First-principles data

Formula & Space group & Functional & Calculated E$_{LUMO}$ − E$_{HOMO}$ [eV] \\
\hline
Ga$_{2}$AlNP$_{2}$ & Cm & PBEsol & 0.000 \\